Calculated properties

When LaZrS3 in Pnma is calculated with HSE06, the calculated band gap is 0.00 eV.